We ran r²SCAN on He trapped at a vacancy of Ti in Ti2N in P42/mnm (He next to 3 N) and found that its shortest He-N interatomic distance is 2.14 Å and its distance from He to the nearest ideal Ti lattice site (vacant) is 0.03 Å.